(100)-oriented orthorhombic Ba2HgSbBi surface (space group Cmc21), d_slab = 4.9 Å
functional: HSE06
electron affinity: 1.6 eV

(010)-oriented orthorhombic CdHg4SSe4 surface (space group Imm2), d_slab = 8.6 Å
functional: HSE06
electron affinity: 4.5 eV

RbAg3Te2 (space group C2/m), (110) surface, 8.7 Å film
functional: r2SCAN
electron affinity: 2.8 eV

Zr3S2Se4, atomically thin sheet
functional: r2SCAN
electron affinity: 5.1 eV

(11-20)-oriented trigonal HgZn3Se4 surface (space group P3m1), d_slab = 4.1 Å
functional: HSE06
electron affinity: 3.3 eV

(010)-oriented orthorhombic Mg2ZnO3 surface (space group Cmmm), d_slab = 12.7 Å
functional: r2SCAN
electron affinity: 2.4 eV

(110)-oriented perite PbBiO2Cl surface, d_slab = 10.2 Å
functional: r2SCAN
electron affinity: 2.8 eV

trigonal AlGeTe3 (space group P-31m), atomically thin sheet, 1-layer
functional: r2SCAN
electron affinity: 3.9 eV

(11-20)-oriented rhombohedral KBiSSe surface (space group R3m), d_slab = 6.2 Å
functional: LDA
electron affinity: 3.6 eV

(101)-oriented tetragonal Ta2NbO6 surface (space group P42/mnm), d_slab = 8.6 Å
functional: PBEsol
electron affinity: 4.7 eV

CdSnBi2 (space group I-42d), (110) surface, 7.1 Å film
functional: HSE06
electron affinity: 4.3 eV

(010)-oriented orthorhombic Li3NbO4 surface (space group Pmn21), d_slab = 11.2 Å
functional: HSE06
electron affinity: 0.9 eV

HfSn4S9Se, neutral missing S atom (site 2 of 9) in a sheet, cell size N_atoms = 30
functional: r2SCAN
electron affinity: 5.2 eV

(11-20)-oriented trigonal InGa2N2As surface (space group P3m1), d_slab = 7.1 Å
functional: HSE06
electron affinity: 4.2 eV

NpO2F2 (space group R-3m), sheet, 1 layer
functional: mBEEF
electron affinity: 7.5 eV

rhombohedral PtSe2 (space group R-3m), atomically thin sheet, 2 ML
functional: HSE06+D3
electron affinity: 4.3 eV

Pb4S3Se (space group P21/m), (010) surface, 8.4 Å film
functional: PBEsol
electron affinity: 3.5 eV

(010)-oriented orthorhombic Mg5SSe4 surface (space group Immm), d_slab = 8.1 Å
functional: HSE06
electron affinity: 3.0 eV

ThRhSb (space group F-43m), (110) surface, 4.7 Å film
functional: HSE06
electron affinity: 2.8 eV

ZrI2, atomically thin sheet
functional: r2SCAN
electron affinity: 3.7 eV

(110)-oriented orthorhombic Ag2ClBr surface (space group Fmm2), d_slab = 8.1 Å
functional: LDA
electron affinity: 4.1 eV

Bi2Sb2Te3Se3, sheet
functional: r2SCAN+D3(BJ)
remark: doubtful
electron affinity: 4.8 eV

(110)-oriented cubic BaSrAgBi surface (space group F-43m), d_slab = 8.6 Å
functional: r2SCAN+SOC
electron affinity: 2.8 eV

(110)-oriented half-Heusler TiRhSb surface, d_slab = 4.3 Å
functional: PBEsol
electron affinity: 4.2 eV